{"formula": "MgMn₂Hg₂Te₅", "sg": "Imm2", "case": "at the lattice parameters of MgCd₂Hg₂Te₅", "xc": "HSE06", "mean distance to the nearest neighbour [Å]": 2.819, "mean distance from the Mn site to its 4 nearest neighbours [Å]": 2.801}
{"formula": "W4Ru", "sg": "I4/mmm", "case": "on the lattice of W4Ag", "xc": "r2SCAN", "mean distance to the nearest neighbour [Å]": 2.748, "mean distance from the Ru site to its 14 nearest neighbours [Å]": 2.947}
{"formula": "InAlPSb", "sg": "Pmm2", "case": "-3% biaxial strain in the (001) plane, other dimensions held", "xc": "r2SCAN", "mean distance to the nearest neighbour [Å]": 2.476, "shortest distance from P to its first shell of neighbours [Å]": 2.387, "longest distance from P to its first shell of neighbours [Å]": 2.539}
{"formula": "CsAuSe₃", "sg": "C2/c", "case": "under +3.6% shear between [001] and [010]", "xc": "PBEsol", "mean distance to the nearest neighbour [Å]": 2.637, "shortest distance from Cs to its first shell of neighbours [Å]": 3.496, "longest distance from Cs to its first shell of neighbours [Å]": 3.852}
{"formula": "SnS", "sg": "P63mc", "case": "on the lattice of SnSe", "xc": "r2SCAN+rVV10", "mean distance to the nearest neighbour [Å]": 2.646, "mean distance from the S site to its 3 nearest neighbours [Å]": 2.646}
{"formula": "YTi₅Al₄", "sg": "P4/mmm", "case": "at the lattice parameters of YSc₅Al₄", "xc": "r2SCAN", "mean distance to the nearest neighbour [Å]": 2.938, "mean distance from the Ti site to its first shell of neighbours [Å]": 2.894}
{"formula": "Li2CuP", "sg": "F-43m", "case": "on the lattice of Li2CuAs", "xc": "r2SCAN", "mean distance to the nearest neighbour [Å]": 2.568, "mean distance from the P site to its 8 nearest neighbours [Å]": 2.568}
{"formula": "LiLu₂TaO₆", "sg": "P2₁/c", "case": "at the lattice parameters of LiLa₂TaO₆", "xc": "r2SCAN", "mean distance to the nearest neighbour [Å]": 2.069, "mean distance from the Lu site to its 8 nearest neighbours [Å]": 2.504}
{"formula": "CdAu₂Sn", "sg": "Pm", "case": "at the lattice parameters of MgAu₂Sn", "xc": "r2SCAN", "mean distance to the nearest neighbour [Å]": 2.794, "mean distance from the Cd site to its 7 nearest neighbours [Å]": 2.902}
{"formula": "La₂InCuSi₂", "sg": "P6̄m2", "case": "at the lattice parameters of La₂AgCuSi₂", "xc": "r2SCAN", "mean distance to the nearest neighbour [Å]": 2.730, "mean distance from the In site to its 3 nearest neighbours [Å]": 2.516}
{"formula": "Sc₂MnAgC", "sg": "P4/mmm", "case": "+1.5% [001] uniaxial strain, lateral dimensions fixed", "xc": "r2SCAN", "mean distance to the nearest neighbour [Å]": 2.309, "shortest distance from Mn to its first shell of neighbours [Å]": 1.977, "longest distance from Mn to its first shell of neighbours [Å]": 1.977}
{"formula": "YCdSi", "sg": "P6̄2m", "case": "at the lattice parameters of YAgSi", "xc": "PBEsol", "mean distance to the nearest neighbour [Å]": 2.714, "mean distance from the Cd site to its 12 nearest neighbours [Å]": 2.999}